First-principles data

Calculations on LiMgP (space group P-43m) with LAK yield a theoretical density of 1.89 g/cc.
With r2SCAN+rVV10, we obtain for Na₂CaSc₂S₅ (space group R3m) a theoretical density of 2.71 g/cc, an energy relative to the most stable decomposition products of 66 meV/atom and a cohesive energy (E_coh) of 4.89 eV per atom.
Calculations on MoPt₂Zn (space group Pmma) (nonmagnetic calculation) with r²SCAN yield a theoretical density of 15.57 g/cc, a cohesive energy (E_coh) of 5.05 eV per atom and a D(EF) of 0.52 per eV per atom.
With r2SCAN+rVV10, we obtain for CuHgSbSe3 (space group Cmc21) a theoretical density of 6.74 g/cc, an energy relative to the most stable decomposition products of 73 meV/atom and a cohesive energy (E_coh) of 2.81 eV per atom.